## La₂PtCu [Amm2], ε_biax = -3.6% in the (100) plane
r2SCAN results
remark: without LO-TO splitting
maximum zone-center phonon frequency (no LO-TO splitting): 144 cm⁻¹

## β-Bi₂Ti₄O₁₁, +1% [010] uniaxial strain, lateral dimensions fixed
HSE06 results
remark: without LO-TO splitting
maximum zone-center phonon frequency (no LO-TO splitting): 911 cm⁻¹

## TaNb3C2As2 [P3m1]
r2SCAN results
remark: without LO-TO splitting
maximum zone-center phonon frequency (no LO-TO splitting): 608 cm⁻¹

## ZrAuAl [F4̄3m]
PET-OMAD-S (machine-learned potential) results
remark: without LO-TO splitting
maximum zone-center phonon frequency (no LO-TO splitting): 262 cm⁻¹